Simulation summary

Task: estimate the DFT-HSE06 result for a vacancy of Ti in tetragonal SrTiO3 [I4/mcm] (charge -1, spin 1/2, about C1 symmetry, nucleus: Sr with 12 O at 2.49 to 2.90 Å, 2.49 Å from the atom with the most spin) (remark: this charge is never the stable one; the state is in doubt; some of the distortion may be the host's own; the isotropic part lacks core polarization).
Answer: isotropic hyperfine interaction constant A_iso for ⁸⁷Sr 0.45 MHz and ⁸⁷Sr anisotropic hyperfine coupling b (A∥ = a + 2b) -0.33 MHz